Calculated properties

| crystal | space group | case | theory | remark | result |
|---|---|---|---|---|---|
| InAl7N8 | Cm | Sc on In's site, an ordered alloy, with the pure elements as reservoirs | HSE06 | a hybrid suits this metal reservoir poorly; not checked against measurements | E_form (EF at midgap) -3.67 eV; most stable charge state with the Fermi level at midgap 0.00 e; formation energy E_f of the defect with charge 0 for a Fermi level at the top of the valence band -3.67 eV |
| B1 PbS | - | Ta_Pb center, with the pure elements as reservoirs | HSE06 | a hybrid suits this metal reservoir poorly; not checked against measurements | E_form (EF at midgap) -1.08 eV; most stable charge state with the Fermi level at midgap 3 e; formation energy E_f of the defect with charge +3 for a Fermi level at the top of the valence band -2.28 eV |